{"compound": "MoFe2B4", "space_group": "Immm", "method": "MACE-MPA-0 (machine-learned potential)", "formation energy [eV/atom]": -0.39}